Computed values

CCrV₂ in Cmcm, #63 was studied in optB88-vdW, where its DOS within ~0.4 eV of EF equals 0.713 states/eV per atom.
CoPtZr₄ in I422, #97 was studied in DFT-r2SCAN, where its DOS within ~0.4 eV of EF equals 1.206 states/eV per atom.
Within DFT-r2SCAN, TaZn2Tl in P4/mmm is found to have a DOS within ~0.4 eV of EF of 0.258 states/eV per atom.
Within LDA (VWN), Ir₃Rh₃Sn₂ in R3̄m, #166 ((1+1) SL) is found to have a DOS within ~0.4 eV of EF of 1.085 states/eV per atom.
GaMgPt in P6₃/mmc, #194 was studied in BEEF-vdW, where its DOS within ~0.4 eV of EF equals 0.317 states/eV per atom.
Within DFT-r2SCAN, MoWFe2Pt4 in P4/mmm (2 + 2 superlattice) is found to have a DOS within ~0.4 eV of EF of 0.569 states/eV per atom, a spin polarization near EF of -22.30 %, a largest on-site spin moment of 3.299 μB and an orbital moment of the most magnetic element of 0.058 μB.
In₃Pd₂ in P3̄m1, #164 was studied in EV93, where its DOS within ~0.4 eV of EF equals 0.281 states/eV per atom.
Within DFT-r2SCAN, Co₂Ge₂Zr in I4/mmm, #139 is found to have a DOS within ~0.4 eV of EF of 0.612 states/eV per atom.
Within DFT-r2SCAN, La₃LuO in Pm3̄m, #221 is found to have a DOS within ~0.4 eV of EF of 0.872 states/eV per atom.
CuPtSc₃ in P2/m, #10 ((1+1) SL) was studied in OFR2, where its DOS within ~0.4 eV of EF equals 0.822 states/eV per atom.
Within DFT-PBEsol, Bi₄MgPb₂Zn in P4/mmm, #123 ((1+1) SL) is found to have a DOS within ~0.4 eV of EF of 0.506 states/eV per atom.
Within PBEsol+D3(BJ), Au₂Bi₂CeLaSb₂ in Pmm2, #25 ((1+1) SL) is found to have a DOS within ~0.4 eV of EF of 1.246 states/eV per atom, a spin polarization near EF of 36.55 % and a largest on-site spin moment of 0.417 μB.
Within WC, AgAlPd₂ in P4/mmm, #123 is found to have a DOS within ~0.4 eV of EF of 0.294 states/eV per atom.
MoP in P63/mmc was studied in vdW-DF2, where its DOS within ~0.4 eV of EF equals 0.434 states/eV per atom.
Within DFT-PBEsol, antiperovskite AlCLu₃ in Pm3̄m, #221 is found to have a DOS within ~0.4 eV of EF of 0.415 states/eV per atom.
Within r2SCAN+D3(BJ)-ATM, ScTe in P63/mmc is found to have a DOS within ~0.4 eV of EF of 0.639 states/eV per atom.
Within LDA+U+SOC, gadolinium(III) hydride in P6₃/mmc, #194 is found to have a DOS within ~0.4 eV of EF of 0.039 states/eV per atom, a largest on-site spin moment of 6.825 μB and a highest atom-resolved orbital moment mL in absolute value of 0.010 μB.
Within rMS-RPBEl, TaZrInAl in P4mm is found to have a DOS within ~0.4 eV of EF of 0.510 states/eV per atom.
Within DFT-r2SCAN, orthorhombic SnTi₃ is found to have a DOS within ~0.4 eV of EF of 1.028 states/eV per atom.
Within DFT-r2SCAN, RhSSi in P2₁/c, #14 is found to have a DOS within ~0.4 eV of EF of 0.181 states/eV per atom.
SbTa₃ in Pm3̄n, #223 was studied in MS-B86bl, where its DOS within ~0.4 eV of EF equals 0.531 states/eV per atom.
AlMgPt in P6₃/mmc, #194 was studied in WC+SOC, where its DOS within ~0.4 eV of EF equals 0.315 states/eV per atom.
Within DFT-PBEsol, Ni3C in P6322 is found to have a DOS within ~0.4 eV of EF of 0.690 states/eV per atom.
Within DFT-r2SCAN, HfRh₃Zr₂ in Immm, #71 is found to have a DOS within ~0.4 eV of EF of 0.473 states/eV per atom.
Within r2SCAN+SOC, CaGa₄La in F4̄3m, #216 is found to have a DOS within ~0.4 eV of EF of 0.497 states/eV per atom.
Within DFT-PBEsol, InLiPd₄ in F4̄3m, #216 is found to have a DOS within ~0.4 eV of EF of 0.609 states/eV per atom.
Within WC, AuCd₂Co₂RhTa₂ in P4̄m2, #115 ((1+1) SL) is found to have a DOS within ~0.4 eV of EF of 0.632 states/eV per atom, a spin polarization near EF of -3.88 % and a largest on-site spin moment of 1.032 μB.
Within DFT-PBEsol, Ag₃Au₃Sn₂ in Pmn2₁, #31 ((2+2) SL) (remark: doubtful) is found to have a DOS within ~0.4 eV of EF of 0.274 states/eV per atom.
dimanganese boride in I4/mcm, #140 was studied in DFT-PBEsol (remark: doubtful: the average over energy may be far from the value at the Fermi level itself, and can even change the other way), where its DOS within ~0.4 eV of EF equals 0.973 states/eV per atom.
Within DFT-r2SCAN, Fe₂IrRhTi₄ in P4/mmm, #123 ((1+1) SL) is found to have a DOS within ~0.4 eV of EF of 0.573 states/eV per atom, a spin polarization near EF of 38.19 % and a largest on-site spin moment of 1.742 μB.
ordered AlAs₀.₅P₀.₅ in P6̄m2, #187 ((1+1) SL) was studied in LAK, where its DOS within ~0.4 eV of EF equals 0.170 states/eV per atom.
AlCoFeGaIr₂Mn₂ in P4̄m2, #115 ((2+2) SL) was studied in DFT-r2SCAN (remark: doubtful: the cell's symmetry or starting geometry may have kept it from a lower structure), where its DOS within ~0.4 eV of EF equals 0.553 states/eV per atom and its spin polarization near EF equals -5.35 %.